Within r2SCAN, Ag$_{3}$VSe$_{4}$ [P$\bar{4}$3m] is found to have a net magnetization of 0.00 μ_B/atom.
A C interstitial defect in TcPt$_{4}$ [I4/m] was studied in r2SCAN, where its binding energy E$_{b}$ of one inserted C atom equals -1.72 eV, its ΔV$_{rel}$(C_i) equals 4.9 Å3 and its net cell magnetic moment change ΔM for one added C atom equals 0.00 Bohr magnetons.
Within r2SCAN, Tb$_{3}$Au$_{3}$GeSb$_{3}$ [R3c] is found to have a heat of formation of -0.88 eV/atom.
Within PBEsol, Ta$_{2}$WAgP$_{2}$S$_{2}$ [P$\bar{6}$m2] is found to have a heat of formation of -0.79 eV/atom.
Within r2SCAN, Nb$_{5}$Ga$_{2}$Al$_{15}$ [Cmmm] is found to have a density of 4.81 g/cc, a ΔE vs. competing phases of 58 meV atom⁻¹, an atomisation energy per atom of 4.55 eV/atom and an electronic DOS g(E$_{F}$) of 0.33 per eV per atom.
Rb$_{2}$Co$_{3}$Ni$_{6}$In$_{6}$Sn$_{5}$ [R$\bar{3}$m] was studied in r²SCAN+rVV10 (remark: the magnetic order is undecided), where its maximum on-site magnetic moment equals 1.62 Bohr magnetons, its saturation magnetisation μ_0M_s equals 0.13 T, its magnitude of the spin polarization at the Fermi level equals 10 % and its energetic preference for ferromagnetism over the lowest-lying alternative ordering equals 0.0 meV per magnetic atom.
Within r2SCAN, MgTiOsIr [F$\bar{4}$3m] is found to have a calculated electronic band gap of 0.00 eV.
Within r²SCAN+rVV10, Pb$_{2}$InTe$_{2}$Br [Immm] is found to have a density of 6.97 g/cc and an atomisation energy per atom of 3.10 eV/atom.